We ran r²SCAN+rVV10 on AgPbCuTe3 (P21/m) and found that its bulk modulus B is 41 GPa.